DFT results

| compound | symmetry | system | method | remark | result |
|---|---|---|---|---|---|
| CaMgAgGaSe4 | I-4 | - | r²SCAN | - | volume per atom 27.6 Å3/atom |
| hexagonal GaYO3 | No. 185 | Fe_Ga defect, 1 out of 6 | HSE06 | doubtful | calculated largest gap near E_F 3.649 eV |